{"formula": "Cd2ZnS3", "sg": "I-4m2, tetragonal", "case": "biaxial ε_∥ = +1.5%, (001) plane", "xc": "r²SCAN", "calculated direct band gap [eV]": 1.717}
{"formula": "SnGeSi2O8", "sg": "Cmm2, orthorhombic", "xc": "r²SCAN", "calculated direct band gap [eV]": 3.293}